Simulation summary

With DFT (PBEsol), we obtain for the (0001) face of rhombohedral Co3Nb2Zn2 (space group R-3m) (12.6 Å film) a magnetic moment of 0.1 μB/atom.
Calculations on orthorhombic ordered Mg0.5Cd0.5Te (space group Fdd2) with DFT (PBEsol) yield an electron effective mass of 0.12 m_e.
With DFT (PBEsol), we obtain for the (100) surface of HoRu2Si2 (space group I4/mmm) (4.1 Å film) a surface energy of 2.3 J/m2.
With r2SCAN meta-GGA, we obtain for triclinic AgAu3Cs2Rb2S2Se2 (space group P1) (remark: doubtful: two programs disagree under PBEsol) a hole mass (harmonic mean over directions) of 0.466 m_e.
With r2SCAN meta-GGA, we obtain for an As(S) center in triclinic HgS2Tl4 (space group P-1) (1 in 10) a lattice constant a of 4.088 Å, a lattice constant b of 7.228 Å, a lattice constant c of 8.623 Å and a change in volume per atom of -1.249 %.
With r2SCAN+D3(BJ), we obtain for a neutral W vacancy (site 4 of 4) in W4MoS10 (space group R3m) (45-atom cell, from the pure elements) a formation energy of 6.1 eV.
With HSE06 hybrid DFT, we obtain for a (001) film of MgCu4P2 (about 9 Å thick (on the ordered crystal's own axes)) a calculated band gap of 0.0 eV.
Calculations on the (110) surface of AgIn2SbTe2 (space group Cmc21) (13.7 Å film) with DFT (PBEsol) yield a calculated smallest direct gap of 0.451 eV.
With DFT (PBEsol), we obtain for the (10-10) face of rhombohedral InS2Te (space group R-3m) (4.4 Å film) (remark: doubtful: the reference from which the result counts may be unsound) a surface energy of 0.5 J/m2.
With optB86b-vdW, we obtain for δ-Cr a calculated band gap of 0.0 eV. In the lab, Cr (bcc, Im-3m) shows a band gap of 0 eV (a metal, no gap).
With HSE03, we obtain for rhombohedral AgF2Rb (space group R-3m) a calculated smallest direct gap of 5.120 eV.
With r2SCAN meta-GGA, we obtain for the (001) face of orthorhombic BiSc5Se4 (space group Immm) (9.7 Å film) a work function of 3.1 eV.
Calculations on the (10-11) face of rhombohedral Co3Cu2 (space group R-3m) (4.3 Å film) with r2SCAN+rVV10 yield a magnetic moment of 1.1 μB/atom.
Calculations on rhombohedral Co3FeNi3 (space group R3m) with optPBE-vdW yield a magnetic moment of 1.3 μB/atom.
With PET-OMAD-S (machine-learned potential), we obtain for triclinic ordered K0.75Na0.25HS (space group P1) a transverse speed of sound in a polycrystal of 1.407 km/s and an elastic Debye temperature of 155.8 K.
Calculations on a V(Pd) (q = 0) center (site 2 of 4) in monoclinic CuPd8Y3 (space group Cm) (36-atom cell, from the pure elements) with PET-OMAD-S (machine-learned potential) yield a formation energy of 1.7 eV.
With DFT (PBEsol), we obtain for Mo substituting for Ta (next to 13 Mn and 3 Ta) in TaMn3 (space group P3m1) (1 in 9) (remark: not the ground state; doubtful) a substitution energy of 0.4 eV.
Calculations on the (100) face of monoclinic Co2Ge3O8 (space group C2/m) (9.5 Å film) with HISS yield an electron affinity of 1.9 eV.
With DFT-LDA, we obtain for a V(Ga) (q = 0) center (next to 3 As and 1 P) in trigonal ordered Ga0.75Al0.25P0.25As0.75 (space group P3m1) (32-atom cell, from the pure elements) (remark: doubtful) a formation energy of 3.4 eV.
Calculations on a S(Mo) (q = 0) center (next to 5 S and 1 Se) in monoclinic Mo3S7SeTi (space group Pm) (24-atom cell, from the pure elements) with rVV10 yield a formation energy of 5.1 eV.
Calculations on a P(Sb) center (next to 3 Al and 1 Ga) in rhombohedral ordered Ga0.2Al0.8As0.4Sb0.6 (space group R3m) (1 in 12) with r2SCAN meta-GGA yield a calculated widest gap near the Fermi level of 0.797 eV and a calculated gap between filled and empty levels of 0.797 eV.
With BEEF-vdW, we obtain for a B(Ga) center (site 2 of 2) in monoclinic CaGa4O7 (space group C2/c) (1 in 16) (remark: doubtful: it includes the strain energy of another functional's geometry) a substitution energy of -0.4 eV.
With DFT (PBEsol), we obtain for a Ti(Mg) (q = 0) center in orthorhombic MgN5Ti4 (space group Immm) (50-atom cell, from the pure elements) a formation energy of -2.0 eV.
Calculations on Ge substituting for B (next to 1 C) in B6C (space group R-3m) (1 in 48) with AM05 (remark: doubtful: it includes the strain energy of another functional's geometry) yield a substitution energy of 2.7 eV.
With DFT (PBEsol), we obtain for an In(W) center in α-O3W (space group P4/ncc) (1 in 8) a lattice constant a of 5.406 Å, a lattice constant c of 7.849 Å, a mean distance from the doped site to its 5 nearest neighbours of 2.059 Å and a change in volume per atom of 5.766 %.
Calculations on orthorhombic PdPt3Ti4 (space group Fmm2) with r2SCAN meta-GGA yield a density of states within about 0.4 eV of the Fermi level of 0.931 states/eV per atom and an energy of mixing from TiPt and TiPd in the Pmma structure of -8.155 meV/atom.
With r2SCAN meta-GGA, we obtain for a V(Y) (q = 0) center in monoclinic Na2ScSe4Y (space group P2/m) (32-atom cell) a mean outward shift of the defect site's first shell of neighbours of -0.044 Å and a largest shift of a host atom of 0.151 Å.
Calculations on a V(Te) (q = 0) center (next to 2 Mg, 3 Pb and 1 Sn) in triclinic MgPb3Sn2Te6 (space group P-1) (36-atom cell, from the pure elements) with DFT (PBEsol) yield a formation energy of 2.1 eV.
Calculations on the (10-10) surface of rhombohedral Ni3Se2 (space group R32) (6.9 Å film) with r2SCAN meta-GGA yield a work function of 5.0 eV.
Calculations on the (100) surface of BeCd3Te4 (space group I-42m) (9.4 Å film) with HSEsol yield a calculated band gap of 1.3 eV.
Calculations on a Mg(Cu) center in monoclinic Cu2SnTe3 (space group Cm) (1 in 10) with r2SCAN meta-GGA yield a lattice constant a of 7.546 Å, a lattice constant b of 13.05 Å, a lattice constant c of 4.447 Å, a mean distance from the doped site to its 4 nearest neighbours of 2.793 Å and a change in volume per atom of 2.693 %.
With DFT (PBEsol), we obtain for the (10-10) face of trigonal C3NbTi2 (space group P-3m1) (13.3 Å film) a surface energy of 4.0 J/m2.